Calculated properties

According to r²SCAN, an iodine interstitial defect in rhodium silicide (Pnma) (alternative low-energy site, I kicks out a host Si atom and occupies its site, coordinated by 6 Rh and 3 Si, 0.10 Å from the nearest ideal Si position, with host Si displaced off-lattice) has a vibrational energy ħω of I in the fixed host (lowest of three modes) of 19 meV, a vibrational energy ħω of I in the fixed host (middle of three modes) of 23 meV and a vibrational energy ħω of I in the fixed host (highest of three modes) of 24 meV.